Formula, Space group, System, Theory, Result
ordered Sn0.25Si0.25Ge0.5, R3m, "substitutional Ga impurity at the Si site (Ga_{Si}), sublattice concentration 1/7", optB88-vdW, substitution energy -0.32 eV
SnGeSeTe, P4mm, "(110) face, film 11.8 angstroms in thickness", PBEsol, calculated band gap 0.56 eV
MgLiBi, F-43m, "(110) face, film 6.9 angstroms in thickness", BLYP, electron affinity 2.75 eV
SnGe2SiO8, Cmm2, "Ga substituting for Ge (site 1 of 2), 1 in 4", PBE, lattice constant a 6.336 Å; lattice constant b 6.489 Å; lattice constant c 5.908 Å; mean distance from the doped site to its 6 nearest neighbours 1.990 Å; change in volume per atom 1.395 %